Q: What does r2SCAN give for a neutral missing Ra atom in Ra2MgMoO6 in Fm-3m (supercell of 30 atoms)?
A: The mean outward shift of the defect site's first shell of neighbours is 0.030 Å and the largest shift of a host atom is 0.183 Å.

Task: estimate the SevenNet-l3i5 (machine-learned potential) result for BaCaCuO3 in C2/m.
Answer: lowest optical phonon at the zone centre (negative if imaginary) 77.27 cm⁻¹

Q: What does DD-RSH-CAM give for neutral Mo on the Hf site in HfMoO4 in I4_1/amd (supercell of 24 atoms)?
A: The computed widest gap near the Fermi level is 3.749 eV, the computed gap between filled and empty levels is 3.749 eV, the net spin moment of the cell is 10 μB and the largest spin moment on one atom is 1.501 μB.

Task: estimate the HSE06 result for substitutional Ga on the Sn site in MgZr6Sn in P-6m2 (site fraction 1/6).
Answer: density of states within about 0.4 eV of the Fermi level 0.678 states/eV per atom

Task: estimate the PBEsol result for NbTi5C6 in C2/m.
Answer: bulk modulus 277 GPa

Task: estimate the PBEsol result for the (11-20) surface of HfZrBiSb in P-3m1 (6.2 Å film).
Answer: work function 4.10 eV

Task: estimate the r2SCAN result for substitutional Nb on the Pt site in fluorite-type PtSn2 in Fm-3m (site fraction 1/8) (remark: doubtful).
Answer: substitution energy 2.44 eV

Task: estimate the r2SCAN+SOC result for neutral interstitial Ir in Ir3RhSi4 in Pm (supercell of 32 atoms) (remark: doubtful: a label or description may not fit the structure that was computed).
Answer: density of states within about 0.4 eV of the Fermi level 0.324 states/eV per atom